DFT results

When a surface O atom (bonded to 2 Hf, and to Si of the adsorbate; 0.3 Å above the adsorbate-free surface's top heavy atom) beside reacted Si2Cl6 (split into Cl4Si2 (on O) and 2 × Cl (on Hf)) on bare monoclinic HfO2(001) (coverage 0.95 per nm²) is calculated with r2SCAN ΔSCF on r2SCAN+rVV10 geometries (remark: its lab check passed, but had no case like this; the surface is metastable, as it has a lower form; other products may be lower), the core-level O 1s binding energy (from the vacuum level of the adsorbate-free surface, calibrated to one measured line) is 536.69 eV, the core-level O 1s binding-energy shift (relative to the substrate's own line) is 0.64 eV, the initial-state part of the O 1s shift (relative to the substrate's own line) is 0.21 eV and the final-state (screening) part of the O 1s shift (relative to the substrate's own line) is 0.43 eV.

When an O atom (in C2H6O2Sb; bonded to C and Sb; accepting an H bond from O) of the adsorbed product of the step O-Sb(OEt)2* + H2O → O-Sb(OH)(OEt)* + EtOH (earlier: Sb(OEt)3 binds at O-H and loses OEt as EtOH) on silanol-terminated SiO₂ (α-cristobalite, (101) face) with 4.9 single ≡Si–OH sites per nm² (adsorbed at an areal density of 0.61/nm²) is calculated with HSE06 ΔSCF on r2SCAN+rVV10 geometries (remark: its lab check passed, but had no case like this; the product may have lower forms; less sure, as electrons probably drifted into a level that the hole pulls down), the core-level O 1s binding energy (from the vacuum level of the adsorbate-free surface, calibrated to one measured line) is 537.61 eV and the core-level O 1s binding-energy shift (relative to the substrate's own line) is -0.35 eV.

When a surface O atom (bonded to 3 Al, and to Ti of the adsorbate; level with the adsorbate-free surface's top heavy atom; O-Al 1.83 to 2.09 Å, O-adsorbate Ti 1.98 Å; one of 2 alike) beside intact adsorbed TiI4 on bare α-Al2O3(0001) (coverage 0.73 per nm²) is calculated with PBEsol ΔSCF on r2SCAN+rVV10 geometries (remark: its lab check passed, but had no case like this; partly dissociated, with a bond stretched by over 18%; at best metastable, as a reacted form is lower), the core-level O 1s binding energy (from the vacuum level of the adsorbate-free surface, calibrated to one measured line) is 536.26 eV and the core-level O 1s binding-energy shift (relative to the substrate's own line) is 0.79 eV.

We ran r2SCAN ΔSCF on r2SCAN+rVV10 geometries on a surface O atom (bonded to 2 Zr; 0.4 Å below the adsorbate-free surface's top heavy atom) beside the adsorbed product of the step O-H* + (O)2Zr(C5H5)(NMe2)* → (O)3Zr(C5H5)* + HNMe2 (earlier: ZrCp(NMe2)3 binds at O-H and loses NMe2 as HNMe2, then the grafted group loses NMe2 as HNMe2 to another O-H) on monoclinic ZrO₂(-111) hydroxylated to 4.5 bridged OH groups/nm² (adsorbed at an areal density of 0.75/nm²) (remark: its lab check passed, but had no case like this; the product may have lower forms) and found that its core-level O 1s binding energy (from the vacuum level of the adsorbate-free surface, calibrated to one measured line) is 533.65 eV, its core-level O 1s binding-energy shift (relative to the substrate's own line) is -1.01 eV, its initial-state part of the O 1s shift (relative to the substrate's own line) is -0.93 eV and its final-state (screening) part of the O 1s shift (relative to the substrate's own line) is -0.08 eV.

We ran r2SCAN ΔSCF on r2SCAN+rVV10 geometries on a surface O atom (bonded to Ti, and to Ti of the adsorbate; accepting an H bond from O; level with the adsorbate-free surface's top heavy atom; one of 2 alike) beside the adsorbed product of the step O-H* + O-Ti(C5Me5)(OMe)2* → (O)2Ti(C5Me5)(OMe)* + MeOH (earlier: Ti(C5Me5)(OMe)3 binds at O-H and loses OMe as MeOH) on hydroxylated anatase TiO₂(001) slab with 4.7 terminally bound OH per nm² of surface (adsorbed at an areal density of 0.78/nm²) (remark: its lab check passed, but had no case like this; the real surface's full reconstruction is left out; the product may have lower forms) and found that its core-level O 1s binding energy (from the vacuum level of the adsorbate-free surface, calibrated to one measured line) is 535.68 eV, its core-level O 1s binding-energy shift (relative to the substrate's own line) is 0.03 eV, its initial-state part of the O 1s shift (relative to the substrate's own line) is -0.18 eV and its final-state (screening) part of the O 1s shift (relative to the substrate's own line) is 0.21 eV.

We ran PBEsol ΔSCF on r2SCAN+rVV10 geometries on a surface O atom (bonded to 2 La, and to Ta of the adsorbate; level with the adsorbate-free surface's top heavy atom) beside the adsorbed product of the step O-Ta(NMe2)4* + H2O → O-Ta(NMe2)3(OH)* + HNMe2 (earlier: Ta(NMe2)5 binds at O-H and loses NMe2 as HNMe2) on hydroxylated (0001) slab of hexagonal La₂O₃ (OH coverage: 10.0 nm⁻²) (adsorbed at an areal density of 0.83/nm²) (remark: its lab check passed, but had no case like this; one of several forms of this termination; the surface is metastable, as it has a lower form; the product may have lower forms; a little less sure, as it converged slowly) and found that its core-level O 1s binding energy (from the vacuum level of the adsorbate-free surface, calibrated to one measured line) is 532.93 eV.

When a surface O atom (bonded to Zn, and to Si of the adsorbate; accepting 2 H bonds from O; 0.1 Å above the adsorbate-free surface's top heavy atom) beside the adsorbed product of the step O-H* + SiMe3(NMe2) → O-SiMe3* + HNMe2 on hydroxylated wurtzite ZnO(10-10) with 3.0 terminal OH, 3.0 bridging OH and 3.0 H₂O per nm² (adsorbed at an areal density of 0.75/nm²) is calculated with r2SCAN ΔSCF on r2SCAN+rVV10 geometries (remark: its lab check passed, but had no case like this; the product may have lower forms), the core-level O 1s binding energy (from the vacuum level of the adsorbate-free surface, calibrated to one measured line) is 535.11 eV, the core-level O 1s binding-energy shift (relative to the substrate's own line) is 0.15 eV, the initial-state part of the O 1s shift (relative to the substrate's own line) is -0.66 eV and the final-state (screening) part of the O 1s shift (relative to the substrate's own line) is 0.81 eV.